Simulation summary

an O vacancy with 2 N in place of 2 O beside it near the interface of amorphous HfO2 on amorphous InGa3Zn2O8 (a-InGa3Zn2O8 side of interface 1, d = 0.7 Å) was studied in HSE06 (remark: one site in one model; involves a charge at which two N have bonded as N2 or its anion; the defect moves or rebonds away from this site; this method missed its lab check), where its isotropic 14N hyperfine splitting constant of the atom bearing the most spin density, in the +5 charge state equals 43.3 MHz. Within HSE06, O vacancy with added N near the amorphous Al2O3/amorphous InGaZnO4 interface (a-InGaZnO4 side of interface 2, d = 6.6 Å) (remark: one site in one model; the defect moves or rebonds away from this site; this method missed its lab check) is found to have an isotropic 14N hyperfine splitting constant of the atom bearing the most spin density, in the +3 charge state of 15.3 MHz. Within HSE06, Ga-vacancy defect near the interface of a pseudomorphically strained Al0.25Ga0.75N epilayer on GaN(0001) (6.1 Å from interface 2 into the Al0.25Ga0.75N facing the N-polar (000-1) face of GaN, bonded to 4 N) (remark: one site in one model; this method missed its lab check) is found to have an isotropic 14N hyperfine splitting constant of the atom bearing the most spin density, in the -2 charge state of 35.2 MHz. Ga on Si's site near the interface of Si3N4 on the polar faces of Al0.25Ga0.75N (1.7 Å into the amorphous Si3N4 from interface 1, the metal face, (0001), of Al0.25Ga0.75N against Si3N4, at a site bonded to 4 N) was studied in HSE06 (remark: one site in one model; this method missed its lab check), where its isotropic 14N hyperfine splitting constant of the atom bearing the most spin density, in the 0 charge state equals 24.4 MHz. an O vacancy decorated with NH near the interface of amorphous SiO2 on amorphous InGaZnO4 (a-SiO2 side of interface 1, d = 0.3 Å) was studied in HSE06 (remark: one site in one model; the passivant doesn't stay bonded at the defect; this method missed its lab check), where its isotropic 14N hyperfine splitting constant of the atom bearing the most spin density, in the +5 charge state equals 10.7 MHz. the N-decorated V_O near the interface between the (001) face of monoclinic HfO2 and amorphous SiO2 (d = 5.9 Å from interface 1 into m-HfO2) was studied in HSE06 (remark: one site in one model; this method missed its lab check), where its isotropic 14N hyperfine splitting constant of the atom bearing the most spin density, in the 0 charge state equals 16.5 MHz. Within HSE06, gallium on the silicon site near the interface of Si3N4 on polar-face GaN (a-Si3N4/GaN(0001) Ga-face, interface 1, 1.7 Å into the a-Si3N4, site bonded to 4 N) (remark: one site in one model; this method missed its lab check) is found to have an isotropic 14N hyperfine splitting constant of the atom bearing the most spin density, in the 0 charge state of 23.0 MHz. Within HSE06, a vacancy on the Ga site near the interface of SiO2 and GaN (1-100) (depth 4.3 Å in GaN from interface 2, 4 N nearest neighbours) (remark: one site in one model; the defect moves or rebonds away from this site; this method missed its lab check) is found to have an isotropic 14N hyperfine splitting constant of the atom bearing the most spin density, in the +4 charge state of 33.6 MHz. near-interface Al vacancy in Al2O3/Al0.25Ga0.75N(0001) (6.0 Å deep in Al0.25Ga0.75N from interface 1, the Ga-polar (0001) face of Al0.25Ga0.75N in contact with Al2O3, 4-fold N coordinated) was studied in HSE06 (remark: one site in one model; the defect moves or rebonds away from this site; this method missed its lab check), where its isotropic 14N hyperfine splitting constant of the atom bearing the most spin density, in the +4 charge state equals 31.0 MHz.